DFT results

With DD-r²SCAN, we obtain for the point defect Cd_Zr in baddeleyite (ZrO2) (total magnetic moment 2 μB for q = +2 and 1 μB for q = +1) (remark: the same atoms are lower as another defect; the host also self-traps holes; such values missed their lab check) a vertical photoionization energy for hole emission from charge state +2 of 2.03 eV. With r²SCAN+rVV10, we obtain for the etch step (*O)2SiCl2 + HF(g) → (*O)SiCl2F + *OH (HF breaking the Si-O back bond; once the site has reacted with 1 HCl) on SiO2(101) (α-cristobalite, 4.9 Cl/nm²) (periodic slab with a lateral area of 1.63 nm²) a final-state length of the newly formed Si–F bond of 1.60 angstrom and a final-state length of the newly formed O–H bond of 0.97 angstrom. With HSE06 on r²SCAN geometries, we obtain for an O atom (bonded to 1 In, 1 Ga and 1 Zn; 3.45 Å from the defect) at an O vacancy (charge 0; the missing O was bonded to 3 Ga; nearest metals Ga at 1.4 Å, Ga at 1.7 Å, Ga at 2.4 Å, Ga at 3.5 Å and In at 3.6 Å) in amorphous phase of In-Ga-Zn-O with 1:4:1 cation stoichiometry (remark: such values missed their lab check; a learned potential made the glass) a ¹⁷O quadrupolar coupling constant C_Q of 5.62 MHz. Calculations on O-site N with added H close to the a-Al2O3/a-InGaZn4O7 interface (distance from interface 1 into the amorphous Al2O3: 0.3 Å) with HSE06 (remark: one site in one model; includes a wider rearrangement of the stack; an unsure charge correction; not checked against measurements) yield a dissociation energy for release of a free H atom, defect charge q = +5 in both initial and final states of 3.31 eV, a dissociation energy for release of a free H atom, defect charge q = +4 in both initial and final states of 3.56 eV and a binding energy of H relative to a free H atom (positive if bound), Fermi level at the VBM of amorphous InGaZn4O7 of 4.37 eV. With DD-r²SCAN, we obtain for the Al_Si-O_N complex in beta-Si3N4 (P6_3/m, no. 176) (N site, CN = 3 (Si), d_avg = 1.73 Å, M = 0 μB (q = 0), 1 μB (q = -1)) (remark: one charge is never the lowest (negative U); such values missed their lab check) a vertical electron photoionization energy of the defect in charge state -1 of 4.64 eV and a vertical PL energy, valence band hole captured by the defect at q = -1 of 2.32 eV. Calculations on a C atom (in C12H9Co2O6; bonded to 3 H and C; one of 3 alike) of reacted dicobalt hexacarbonyl tert-butylacetylene (split into C12H9Co2O6 (on Pt) and H (on Pt)) on uncovered (111) face of platinum (coverage = 0.94/nm2) with r²SCAN ΔSCF on r²SCAN+rVV10 geometries (remark: its lab check passed, but had no case like this; other products may be lower; a charge-transfer final state, so the main line may lie higher) yield a C 1s binding energy (referenced to the Fermi level, calibrated to one measured line) of 283.67 eV. With r²SCAN+rVV10 on r²SCAN geometries, we obtain for one impact of a neutral 25 eV Ar atom on Si(100)-(2×1), with one H on each dimer atom, after adding 5.1 HF per nm² (θ = 0°, aim point 0.1 Å from the topmost Si atom, impact parameters 1.17 Å to H at 1.0 Å above the top and 1.29 Å to H at 0.5 Å above the top, T = 0 K, at peak force on the projectile) (remark: not checked against measurements; one trajectory, not a mean) a system potential energy measured from that of the unperturbed target and the free projectile of 11.77 eV. With ωB97X-D3(BJ), we obtain for the transition state of the gas-phase ligand exchange Ti(N(CH3)2)2Cl2 + Si2H6 → TiH(N(CH3)2)Cl2 + CH3N(CH3)SiH2SiH3 (singlet pathway) an incipient Si–N bond distance of 2.16 angstrom and a Mayer bond order (MBO) of the Si–N bond being formed of 0.40.